Calculated properties

r2SCAN run on trinickel silicide (Pm-3m, no. 221), Re hopping between interstitial positions finished: Bader charge of Re (at the transition state) = -0.64 e, magnetic moment of Re (at the transition state) = 0 μB, relaxation volume (at the transition state) = 28.4 Å³, shortest Re-Ni distance (at the transition state) = 2.14 Å, shortest Re-Si distance (at the transition state) = 2.30 Å